Calculations on Mg2Hg3ZnS6 (P3m1) (on the lattice of Cd2Hg3ZnS6) with PET-OMat-S (machine-learned potential) yield an elastic stiffness coefficient c44 of 17.98 GPa, a ν_H of 0.305, a polycrystalline longitudinal elastic wave velocity v_l of 3.771 km s⁻¹, a v_t (polycrystal) of 1.999 km s⁻¹ and a Θ_D (elastic) of 225.8 K.

Calculations on SrCd2YTe4 (Imma) (Imma order with 62% unlike pairs) with r2SCAN yield a theoretical energy band gap of 0.0 eV.

With HSE06, we obtain for MgPt2Ni (P4/mmm) (spins alternating (100) planes) a net magnetic moment μ of 0.0 Bohr magnetons per atom.

Calculations on Ta2Se3 (P2_1/m) (+3% biaxial strain in the (001) plane, other dimensions held) with HSE06 yield an average DOS within approximately ±0.2 eV of the Fermi level of 0.269 states/eV per atom, a strain-induced change in total energy of 15.66 meV/atom and an average in-plane stress (tensile positive) of 4.086 GPa.

With PBEsol, we obtain for LaAuGa6 (P4/mmm) an average DOS within approximately ±0.2 eV of the Fermi level of 0.275 states/eV per atom.

With LDA, we obtain for InSnSe (R-3m) an enthalpy of formation of -0.3 eV/atom.

With PBEsol, we obtain for Ba2Au3In4Ga (P-4m2) (-1.5% biaxial strain in the (100) plane) a volume of 25 Å³ per atom.

Calculations on Sn2CoN2 (I4/mmm) with HSE06 (remark: doubtful) yield a net magnetic moment μ of 0.5 Bohr magnetons per atom.

With MS-B86bl, we obtain for Tl2MnSiS4 (I-42m) (remark: doubtful: it includes the strain energy of another functional's geometry) an enthalpy of formation of -0.6 eV/atom.

With GW (G0W0@r²SCAN), we obtain for Tl2TaSBr5 (I4mm) a theoretical energy band gap of 3.3 eV.

Calculations on Sn2C3 (Imma) with MS-PBEl (remark: doubtful: the k-mesh, or the interpolation on it, may be too coarse) yield an average DOS within approximately ±0.2 eV of the Fermi level of 0.327 states/eV per atom.

Calculations on CoPd2Ni6 (C2/m) with r2SCAN yield a net magnetic moment μ of 0.8 Bohr magnetons per atom.